Simulation summary

MnSn4 (I4/mmm)
functional: r2SCAN meta-GGA
net magnetization: 0.72 Bohr magnetons per atom

Hf3Se2 (P6_3/mmc)
functional: vdW-DF-cx
net magnetization: 0.00 Bohr magnetons per atom

Ti2AlB2 (P-6m2)
functional: r2SCAN meta-GGA
net magnetization: 0.00 Bohr magnetons per atom

Ca2Al3 (Fdd2)
functional: r2SCAN meta-GGA
net magnetization: 0.00 Bohr magnetons per atom

Ca2Sn3O8 (P6_3mc)
functional: r2SCAN meta-GGA
net magnetization: 0.00 Bohr magnetons per atom

Ga2SbP (I-42d)
functional: HSE06 hybrid DFT
net magnetization: 0.00 Bohr magnetons per atom

Y3Ni4Zn2 (Amm2)
functional: r²SCAN+rVV10
net magnetization: 0.00 Bohr magnetons per atom

La3ZnCrS7 (P63)
functional: r2SCAN meta-GGA
net magnetization: 0.00 Bohr magnetons per atom

UMg3Ir4 (P4/mmm)
functional: r2SCAN meta-GGA
net magnetization: 0.07 Bohr magnetons per atom

IrPTe (Pbca)
functional: HSE06+D3
net magnetization: 0.00 Bohr magnetons per atom

KSH (P2_1/m)
functional: r2SCAN meta-GGA
net magnetization: 0.00 Bohr magnetons per atom

LiGa3P2Se2 (Fmm2)
functional: r2SCAN meta-GGA
net magnetization: 0.00 Bohr magnetons per atom

Sb3O7F (Cmmm)
functional: r²SCAN+rVV10
net magnetization: 0.00 Bohr magnetons per atom

scheelite-type LiYMo2O8 (I-4)
functional: r2SCAN meta-GGA
net magnetization: 0.00 Bohr magnetons per atom

CrFe2As6 (P2/m)
functional: r2SCAN meta-GGA
net magnetization: 0.00 Bohr magnetons per atom

Na6Ni3MnSb2O12 (P2)
functional: r²SCAN+U
remark: the magnetic order is undecided
net magnetization: 0.12 Bohr magnetons per atom

BaCrP2O7 (P-1)
functional: r²SCAN+U
net magnetization: 0.00 Bohr magnetons per atom

ZrTa4N (I4/mmm)
functional: r2SCAN meta-GGA
net magnetization: 0.00 Bohr magnetons per atom

LaCdAsO (P4/nmm)
functional: r2SCAN meta-GGA
net magnetization: 0.00 Bohr magnetons per atom

double perovskite Ba2InSbO6
functional: r²SCAN+rVV10
net magnetization: 0.00 Bohr magnetons per atom

TiRh2Be (Fm-3m)
functional: r2SCAN meta-GGA
net magnetization: 0.00 Bohr magnetons per atom

Ti3Al (P6_3/mmc)
functional: r2SCAN meta-GGA
net magnetization: 0.00 Bohr magnetons per atom

ScPt2In2 (P-3m1)
functional: r²SCAN+rVV10
net magnetization: 0.00 Bohr magnetons per atom

ThTiO4 (I4_1/amd)
functional: r2SCAN meta-GGA
net magnetization: 0.00 Bohr magnetons per atom

TiAl2 (Cmmm)
functional: r2SCAN meta-GGA
net magnetization: 0.00 Bohr magnetons per atom

ZrSiSe (P4/nmm)
functional: r²SCAN+rVV10
net magnetization: 0.00 Bohr magnetons per atom

B2 InTe
functional: r²SCAN+rVV10
net magnetization: 0.00 Bohr magnetons per atom

Sc2In3Al (Cmmm)
functional: r2SCAN meta-GGA
net magnetization: 0.00 Bohr magnetons per atom

double perovskite Ba2YMoO6
functional: r2SCAN meta-GGA
net magnetization: 0.10 Bohr magnetons per atom

LaB6 (Pm-3m)
functional: r2SCAN meta-GGA
net magnetization: 0.00 Bohr magnetons per atom

PdPt4 (Immm)
functional: DFT (PBEsol)
net magnetization: 0.00 Bohr magnetons per atom

K3V5O14 (P31m)
functional: r²SCANh
net magnetization: 0.00 Bohr magnetons per atom